DFT results

* the aqueous oxidation of the Ge-Sn bond of Ge(OH)3-SnH3 (a cluster model of GeSn) by H2O2, 3 further explicit waters, etchant at 1 mol/L, multistep oxidation: r2SCAN-D4/SMD//B3LYP-D4 (remark: this method missed its lab check) activation free energy at 25 °C (largest rise from the reactants or any earlier minimum) 68.1 kJ mol⁻¹, log10 k (Eyring, per bond, k in s⁻¹, 25 °C, 1 M etchant) 0.9
* a-TiO2 with a surface OH coverage of 4.1 per nm², reaction [C6H6N]* + Ru(tmm)(CO)3 → [C6H6N]Ru(tmm)(CO)2* + CO (Ru(tmm)(CO)3 = tricarbonyl(trimethylenemethane)ruthenium) at a full inhibitor layer of aniline (bound by aniline + OH* → C6H6N* + H2O; 2.7 per nm²), 1.46 nm² cell: optB88-vdW//r2SCAN+rVV10 (remark: not checked against measurements; one patch of a glass that a learned potential made; the separated products may be too high) energy of the separated products relative to the separated reactants 0.07 eV
* the gas-phase dissociative electron attachment e⁻ + YCl3(OMe2) → YCl2(OMe2) + Cl⁻: ωB97M-V//ωB97X-D3(BJ) (remark: not checked against measurements) thermochemical threshold at 0 K 2.10 eV
* diamond cubic Si [Fd-3m], Ge on Si's site next to interstitial Cr, charge +1, spin 5/2, about C2v symmetry, nucleus: Si with 4 Si at 2.33 to 2.35 Å, 4.8 Å from the atom with the most spin, mean of 2 alike: r2SCAN on HSE06 geometries integrated spin magnetization in the atom's Voronoi volume 0.010 electrons